Simulation summary

tetragonal CuAgMnSiS4 (space group I-4) was studied in LDA+U+SOC (remark: doubtful: it includes the strain energy of another functional's geometry), where its mixing energy relative to Cu2MnSiS4 and Ag2MnSiS4 in the I-42m structure equals 0.729 meV atom⁻¹.